RPBE gives a (001) slab of monoclinic nickel platinum boride (Ni3Pt2B2) (C2/m, monoclinic) a H adsorption energy (RPBE) of -0.44 eV.